EAM (force field) run on monoclinic Co4Ni2Pt3 in C2/m finished: bulk modulus K = 189 GPa
PET-OMAD-S (machine-learned potential) run on rhombohedral Ca2Mg3Zn in R-3m finished: bulk modulus K = 31 GPa
PET-OMat-S (machine-learned potential) run on trigonal BaCa2Mg6Sb6 in P-31m finished: bulk modulus K = 37 GPa
SevenNet-0+D3(BJ) (machine-learned potential) run on CaCdSn2O6 in Imm2 finished: bulk modulus K = 158 GPa
PET-MAD-S 1.6 (machine-learned potential) run on rhombohedral Mg2Ge3S3Se2 in R-3m finished: bulk modulus K = 68 GPa
DFT (PBEsol) run on monoclinic Mg2ZrO4 in C2/m finished: bulk modulus K = 137 GPa
PET-OMAD-S (machine-learned potential) run on rhombohedral ZnSnTe2 in R-3m finished: bulk modulus K = 50 GPa
DFT (PBEsol) run on pyrite-type RuS2, at 3 GPa finished: bulk modulus K = 212 GPa
HSE06 hybrid DFT run on rhombohedral Hf2NiGa3 in R-3m finished: bulk modulus K = 141 GPa
HISS run on cubic TiMnRhSn in F-43m finished: bulk modulus K = 208 GPa
PET-OMat-S (machine-learned potential) run on trigonal WSiGe in P3212 finished: bulk modulus K = 188 GPa
PET-MAD-S 1.6 (machine-learned potential) run on rhombohedral Sr2NF in R-3m finished: bulk modulus K = 57 GPa
DFT (PBEsol) run on trigonal CsPbBiCl6 in P312 finished: bulk modulus K = 11 GPa
BEEF-vdW run on Ru3TiAl2 in P-3m1 finished: bulk modulus K = 204 GPa
SevenNet-0 (machine-learned potential) run on Tl2PbI2Cl2 in Cm finished: bulk modulus K = 7 GPa
HISS run on ZrNb2W3 in P4/mmm finished: bulk modulus K = 223 GPa
PET-OMAD-S (machine-learned potential) run on triclinic CaWSeO3 in P1 finished: bulk modulus K = 60 GPa
DFT (PBEsol) run on Co5Al3 in Im-3m finished: bulk modulus K = 192 GPa
PET-MAD-S 1.6 (machine-learned potential) run on tetragonal LaMgPd2Zn in I-4m2 finished: bulk modulus K = 82 GPa
PET-MAD-S 1.6 (machine-learned potential) run on monoclinic Nb4MoWC2N4 in Cm finished: bulk modulus K = 264 GPa
HSE06 hybrid DFT run on hexagonal NiCo2SiGe in P-6m2 finished: bulk modulus K = 205 GPa
DFT (PBEsol) run on Zr3NbSi4 in Pm finished: bulk modulus K = 162 GPa
PET-OMAD-S (machine-learned potential) run on tetragonal CuAgZnSiS4 in I-4 finished: bulk modulus K = 80 GPa
PET-OMat-S (machine-learned potential) run on orthorhombic Zr3GaN in Cmcm finished: bulk modulus K = 136 GPa